* amorphous In-Ga-Zn oxide (In:Ga:Zn = 5:1:6), In atom (bonded to 5 O; 2.52 Å from the defect) at interstitial H (charge -1; as a hydroxyl; nearest metals Zn at 2.3 Å, In at 2.5 Å, Ga at 2.8 Å, In at 3.0 Å and Zn at 3.2 Å): r2SCAN (remark: not checked against measurements; a learned potential made the glass; it may ionize in a larger cell; metals trap two of the electrons, and in HSE06 such forms are almost never as stable as charge +1; includes a lasting rearrangement of the glass; without the cell's charged background, about 0.2 eV higher per unit of positive charge; with the core hole its sign may differ) initial-state In 1s binding-energy shift (relative to its element's mean in the defect-free film) 0.41 eV, initial-state In 1s binding-energy shift (relative to the same atom without the defect) -0.49 eV
* amorphous In-Zn-O with In:Zn = 2:1, In atom (bonded to 5 O; 3.74 Å from the defect) at interstitial H (charge -1; as H on metal; nearest metals Zn at 1.9 Å, In at 2.0 Å, Zn at 2.1 Å, Zn at 2.8 Å and In at 3.3 Å): r2SCAN (remark: not checked against measurements; a learned potential made the glass; usually not the lowest form at this charge; without the cell's charged background, about 0.2 eV higher per unit of positive charge; with the core hole its sign may differ) initial-state In 1s binding-energy shift (relative to its element's mean in the defect-free film) 0.15 eV, initial-state In 1s binding-energy shift (relative to the same atom without the defect) -0.09 eV
* amorphous In-Ga-O with In:Ga = 2:1, In atom (bonded to 6 O; to 5 O without the defect; 2.65 Å from the defect) at interstitial H (charge -1; as a hydroxyl; nearest metals In at 2.5 Å, Ga at 2.6 Å, In at 2.6 Å, In at 2.7 Å and In at 3.3 Å): r2SCAN (remark: not checked against measurements; a learned potential made the glass; metals trap two of the electrons, and in HSE06 such forms are almost never as stable as charge +1; without the cell's charged background, about 0.2 eV higher per unit of positive charge; with the core hole its sign may differ) initial-state In 1s binding-energy shift (relative to its element's mean in the defect-free film) -0.17 eV, initial-state In 1s binding-energy shift (relative to the same atom without the defect) -0.33 eV
* amorphous In-Zn-O with In:Zn = 5:1, In atom (bonded to 6 O; 2.56 Å from the defect) at interstitial H (charge -1; as a hydroxyl; nearest metals Zn at 2.4 Å, In at 2.6 Å, In at 2.6 Å, In at 2.7 Å and In at 2.9 Å): r2SCAN (remark: not checked against measurements; a learned potential made the glass; metals trap two of the electrons, and in HSE06 such forms are almost never as stable as charge +1; includes a lasting rearrangement of the glass; without the cell's charged background, about 0.2 eV higher per unit of positive charge; with the core hole its sign may differ) initial-state In 1s binding-energy shift (relative to its element's mean in the defect-free film) -0.29 eV, initial-state In 1s binding-energy shift (relative to the same atom without the defect) -0.47 eV
* amorphous In-Zn-O with In:Zn = 1:2, In atom (bonded to 5 O; 3.94 Å from the defect) at an O vacancy (charge +2; the missing O was bonded to 2 In and 2 Zn; nearest metals Zn at 2.1 Å, Zn at 2.3 Å, In at 2.4 Å, In at 2.4 Å and Zn at 2.8 Å): r2SCAN (remark: not checked against measurements; a learned potential made the glass; includes a lasting rearrangement of the glass; without the cell's charged background, about 0.2 eV higher per unit of positive charge; with the core hole its sign may differ) initial-state In 1s binding-energy shift (relative to its element's mean in the defect-free film) -0.03 eV, initial-state In 1s binding-energy shift (relative to the same atom without the defect) -0.09 eV
* amorphous In-Ga-Zn oxide (In:Ga:Zn = 2:1:3), In atom (bonded to 5 O; to 6 O without the defect; 2.47 Å from the defect) at an O vacancy (charge +2; the missing O was bonded to 3 In and 1 Ga; nearest metals In at 2.2 Å, In at 2.3 Å, In at 2.5 Å, Ga at 2.6 Å and Ga at 3.1 Å): r2SCAN (remark: not checked against measurements; a learned potential made the glass; without the cell's charged background, about 0.2 eV higher per unit of positive charge; with the core hole its sign may differ) initial-state In 1s binding-energy shift (relative to its element's mean in the defect-free film) -0.31 eV, initial-state In 1s binding-energy shift (relative to the same atom without the defect) -0.12 eV
* amorphous In-Ga-O with In:Ga = 1:2, In atom (bonded to 7 O; to 5 O without the defect; 2.57 Å from the defect) at interstitial H (charge +1; as a hydroxyl; nearest metals Ga at 2.4 Å, In at 2.6 Å, In at 2.7 Å, In at 2.9 Å and Ga at 3.1 Å): r2SCAN (remark: not checked against measurements; a learned potential made the glass; without the cell's charged background, about 0.2 eV higher per unit of positive charge; with the core hole its sign may differ) initial-state In 1s binding-energy shift (relative to its element's mean in the defect-free film) 0.17 eV, initial-state In 1s binding-energy shift (relative to the same atom without the defect) 0.11 eV
* amorphous In-Ga-Zn oxide (In:Ga:Zn = 2:1:2), In atom (bonded to 6 O; to 5 O without the defect; 2.72 Å from the defect) at an O vacancy (charge 0; the missing O was bonded to 2 In and 1 Zn; nearest metals In at 1.9 Å, Zn at 2.3 Å, Zn at 2.6 Å, In at 2.7 Å and Zn at 3.2 Å): r2SCAN (remark: not checked against measurements; a learned potential made the glass; it may ionize in a larger cell; with the core hole its sign may differ) initial-state In 1s binding-energy shift (relative to its element's mean in the defect-free film) 0.39 eV, initial-state In 1s binding-energy shift (relative to the same atom without the defect) 0.08 eV